First-principles data

| formula | space group | system | functional | remark | result |
|---|---|---|---|---|---|
| Nb6Mo5Ge | C2/m | Ta substituting for Mo (site 3 of 3), 1 in 10 | HSE06 hybrid DFT | - | density of states within about 0.4 eV of the Fermi level 0.510 states/eV per atom |
| tetragonal LiTiPtGa | P4/nmm, #129 | - | HSE06 hybrid DFT | - | density of states within about 0.4 eV of the Fermi level 0.304 states/eV per atom |
| hexagonal CrMoRu$_{6}$ | P-6m2, #187 | - | WC | - | density of states within about 0.4 eV of the Fermi level 1.042 states/eV per atom |
| Ti2Pt2S3Se5 | Pm | - | rVV10 | - | density of states within about 0.4 eV of the Fermi level 0.308 states/eV per atom |
| cubic Fe$_{5}$Al$_{8}$ | I-43m, #217 | palladium on the iron site (12-fold site), site fraction 1/10 | GGA-PBEsol | - | density of states within about 0.4 eV of the Fermi level 0.523 states/eV per atom; spin polarisation near the Fermi level -50.22 %; net spin moment of the cell 13.26 μB; largest spin moment on one atom 1.886 μB |
| tetragonal Ti$_{2}$In$_{5}$ | P4/mbm, #127 | niobium on the indium site (site 2 of 2), x_Nb = 10% | optB86b-vdW | - | density of states within about 0.4 eV of the Fermi level 0.782 states/eV per atom |
| monoclinic Ti$_{7}$CN$_{6}$ | C2/m, #12 | neutral nitrogen vacancy (site 1 of 3), supercell size: 42 atoms | r2SCAN meta-GGA | - | density of states within about 0.4 eV of the Fermi level 0.391 states/eV per atom |
| tetragonal HfCo$_{2}$Ga | P4/mmm, #123 | gold on the cobalt site, site fraction 1/16 | rVV10 | doubtful: the average over energy may be far from the value at the Fermi level itself, and can even change the other way | density of states within about 0.4 eV of the Fermi level 0.759 states/eV per atom |